DFT results

1. ZrTe (space group No. 187), -1.2% uniaxial strain along [11-20]: PET-OMAD-S (machine-learned potential) total energy per atom referenced to zero strain 1.182 meV atom⁻¹, uniaxial stress (tension positive) -1.365 GPa
2. CdBa2S3 (space group No. 62), +1.8% shear strain between [100] and [001]: PET-MAD-S 1.6 (machine-learned potential) total energy per atom referenced to zero strain 0.725 meV atom⁻¹, shear component of the stress tensor 0.450 GPa
3. Ru2As3P (space group No. 6), -1.2% biaxial strain in the (001) plane: PBEsol total energy per atom referenced to zero strain 6.144 meV atom⁻¹, ⟨σ_∥⟩ (tension positive) -4.973 GPa
4. WCo2Si3 (space group No. 115), -0.8% biaxial strain in the (001) plane: r²SCAN total energy per atom referenced to zero strain 2.132 meV atom⁻¹, ⟨σ_∥⟩ (tension positive) -3.176 GPa